| Compound | Symmetry | Case | Functional | Remark | Result | lab value |
|---|---|---|---|---|---|---|
| InAlAs2 | P3m1 | -3% biaxial strain in the (11-20) plane, other dimensions held | DD-RSH-CAM | - | calculated smallest valence-to-conduction band gap at the same k-point 1.677 eV | - |
| orthorhombic ZnGeN2 | Pna21 | +2% uniaxial strain along [001] | HSE06 | - | calculated smallest valence-to-conduction band gap at the same k-point 3.077 eV | unstrained ZnGeN2 (Pna21): band gap 3.4 eV (photoluminescence) |
| C₆H₈N₂O₂ | #14 | +2% (010) biaxial strain | HSE06+D3 | - | calculated smallest valence-to-conduction band gap at the same k-point 3.386 eV; energy relative to the unstrained structure 0.356 meV/atom; mean in-plane stress (negative in compression) 0.581 GPa | - |
| MgLi₂SiS₄ | #82 | - | HSE06 | - | calculated smallest valence-to-conduction band gap at the same k-point 4.725 eV | - |
| NbRbCl₆ | #12 | with the lattice vectors of RbVCl₆ | vdW-DF-C09 | - | calculated smallest valence-to-conduction band gap at the same k-point 1.768 eV | - |
| ScInAl2N4 | P4/mmm | - | HSE06 | - | calculated smallest valence-to-conduction band gap at the same k-point 3.286 eV | - |
| BiSbO₂Se | #65 | -2.25% biaxial strain parallel to (001), zero out-of-plane strain | mBJ | - | calculated smallest valence-to-conduction band gap at the same k-point 1.315 eV | - |
| AlGa₃BN₅ | #160 | - | r²SCAN | - | calculated smallest valence-to-conduction band gap at the same k-point 2.886 eV | - |
| HgZn3STe3 | R3m | +1.5% biaxial strain in the (0001) plane | PBE0-1/3 | - | calculated smallest valence-to-conduction band gap at the same k-point 1.781 eV | - |
| ordered BaLaCuSe₁.₅S₁.₅ | #6 | - | B3PW91 | - | calculated smallest valence-to-conduction band gap at the same k-point 2.144 eV | - |
| GaLiZn₂Se₄ | #38 | - | rev-vdW-DF2 | doubtful: the gap is so narrow that the bands may be crossed or inverted | calculated smallest valence-to-conduction band gap at the same k-point 0.079 eV | - |
| calcium orthogermanate | #40 | - | DD-RSH-CAM | - | calculated smallest valence-to-conduction band gap at the same k-point 6.895 eV | - |